Calculated properties

r2SCAN run on Th3O2S3 in I4/mmm finished: width of the photon-energy interval showing hyperbolic behaviour = 0.66 eV, C* = 7, lightness L* = 47, a* value = -7, b* value = 2, minimum ħω_p over polarizations = 0.48 eV
HSE06 run on Na₂LaAg(BO₃)₂ in P2₁/c, temperature: 300 finished: c-axis κl at T = 300 K obtained by solving the BTE at the HSE06 level = 0.78 W m-1 K-1
r2SCAN run on NiPt₃P₈ in R3̄ finished: D_calc = 8.15 g/cm^3, energy relative to competing phases = 20 meV/atom, cohesive energy = 4.75 eV per atom
r2SCAN run on Sn3W2O9 in P63/m finished: formation energy per atom = -1.91 eV per atom